Computed values

Crystal; Symmetry; Functional; Remark; Excess enthalpy over a mechanical mixture of Imm2 In₂Te₃ and Imm2 In₂S₃ [meV atom⁻¹]
In2TeS2; Imm2; PBEsol+D3; doubtful: it includes the strain energy of another functional's geometry; 7.265